[MACE-MPA-0+D3(BJ) (machine-learned potential)] CdZnS2 in P63mc: volume = 22.3 Å³ per atom
[GGA-PBE] Zn7SeTe6 in R-3m, keeping the Cd7SeTe6 lattice (remark: doubtful): density of states within about 0.4 eV of the Fermi level = 0.451 states/eV per atom
[GGA-PBEsol] Ge2PBr, free-standing 2D crystal, -2% in-plane biaxial strain (remark: without LO-TO splitting): highest zone-center phonon frequency = 376 cm⁻¹
[GGA-PBE] CsTlOs4O12 in I-4m2 (remark: doubtful: it includes the strain energy of another functional's geometry): formation energy = -1.12 eV per atom
[GFN1-xTB (tight binding)] Nb3SnS8 in R3m (remark: doubtful: it relaxed to a cell whose proportions differ from the given one's by over 8%; without LO-TO splitting): highest zone-center phonon frequency = 356 cm⁻¹
[GGA-PBEsol] GeSb2Se2Te2 in I-4m2: volume = 27.6 Å³ per atom
[HSE] Mo4AlS8 in F-43m, +1.5% biaxial strain in the (001) plane: largest spin moment on one atom = 0.246 μB
[HSE06@PBE] potassium hexafluorostannate(IV) (K2SnF6) in Fm-3m: theoretical smallest direct gap = 7.927 eV
[rev-vdW-DF2] RuBiCl in P3m1: largest spin moment on one atom = 1.668 μB
[GGA-PBE] Rb4FeSbCl12 in P4/mmm, biaxial ε∥ = -2%, (001) plane: density of states within about 0.4 eV of the Fermi level = 0.203 states/eV per atom, spin polarisation near the Fermi level = 31.94 %, largest spin moment on one atom = 3.860 μB, energy relative to the unstrained cell = 1.641 meV/atom, mean in-plane stress, positive in tension = -0.339 GPa
[GGA-PBEsol] AgAl3 in C2/m, biaxial ε∥ = +1.6%, (001) plane: volume = 16.6 Å³ per atom
[MACE-MPA-0+D3(BJ) (machine-learned potential)] Mg2GeSiO6 in R3, biaxial ε∥ = -3.6%, (0001) plane: volume = 8.8 Å³ per atom
[GGA-PBEsol] BiSbTe3, free-standing 2D crystal, +0.5% in-plane biaxial strain: theoretical smallest direct gap = 0.997 eV
[r²SCAN] NiSnOF5 in C2/m: net magnetic moment = 0.38 μB per atom
[GGA-PBE] lead diiodide (PbI2) in P42/mnm: lattice constant a = 7.696 Å, lattice constant c = 4.863 Å, density = 5.316 g/cm³, mean distance to the nearest neighbour = 3.258 Å [expt.: PbI2 (hexagonal, layered, P-3m1): density 6.2 g/cm³]
[GGA-PBE] barium dititanate (BaTi2O5) in C2/m, +3% biaxial strain parallel to (001), zero out-of-plane strain: hole mass (harmonic mean over directions) = 3.431 m_e, mean in-plane stress, positive in tension = 8.864 GPa
[GGA-PBE] Ti4AlSiC2 in Pm, pressurized to 20 GPa: volume = 12.1 Å³ per atom
[WC] Ni8In3Bi in P-6m2: theoretical band gap = 0.00 eV
[PET-MAD-S 1.6 (machine-learned potential)] Pb5S2Se2Te in I4mm: formation energy = -0.63 eV per atom
[r²SCAN] wurtzite InSb in P63mc: bulk modulus = 42 GPa [expt.: InSb (F-43m): bulk modulus 46.9 GPa (298 K, from single-crystal elastic constants)]
[GGA-PBE] Ba2NiB6O12 in R-3: net magnetic moment = 0.10 μB per atom
[PET-OMat-S (machine-learned potential)] PtCd2 in Fm-3m: volume = 22.5 Å³ per atom
[GGA-PBEsol] Ba2ZrTiO6 in Fm-3m, biaxial ε∥ = -0.8%, (110) plane: theoretical smallest direct gap = 2.349 eV
[PBE+D3(BJ)] Mo2S3Te in Imm2, -0.8% uniaxial strain along [100]: lattice constant a = 3.203 Å, lattice constant b = 25.69 Å, lattice constant c = 5.562 Å, density = 6.033 g/cm³, mean distance to the nearest neighbour = 2.450 Å, shortest distance from S to its first shell of neighbours = 2.386 Å